{"compound": "rhombohedral Sc₇CBr₁₂", "space_group": "R3, no. 146", "method": "r2SCAN+rVV10", "E_form [eV atom⁻¹]": -1.76}
{"compound": "orthorhombic rubidium tetrafluoroberyllate", "space_group": "Pnma, no. 62", "method": "DFT (r2SCAN)", "E_form [eV atom⁻¹]": -3.31}
{"compound": "rhombohedral Ag₂LiAsBr₆", "space_group": "R3, no. 146", "method": "r2SCAN+rVV10", "E_form [eV atom⁻¹]": -0.68}
{"compound": "Rb2CuRhF6", "space_group": "Fm-3m", "method": "DFT (r2SCAN)", "E_form [eV atom⁻¹]": -2.27}
{"compound": "orthorhombic Sn₃Cu₂La₃", "space_group": "Cmcm, no. 63", "method": "DFT (r2SCAN)", "E_form [eV atom⁻¹]": -0.68}
{"compound": "hexagonal SnAuHo", "space_group": "P6₃mc, no. 186", "method": "DFT (r2SCAN)", "E_form [eV atom⁻¹]": -0.91}
{"compound": "Lu2HfIr3", "space_group": "P4/mmm", "method": "DFT (r2SCAN)", "E_form [eV atom⁻¹]": -1.02}
{"compound": "Na3ScSb2Te6", "space_group": "C2/m", "method": "r2SCAN+rVV10", "E_form [eV atom⁻¹]": -0.82}